Simulation summary

Ta4C2SbAs (P-6m2, #187) | r²SCAN-L (remark: doubtful: it includes the strain energy of another functional's geometry) | E_f: -0.46 eV per atom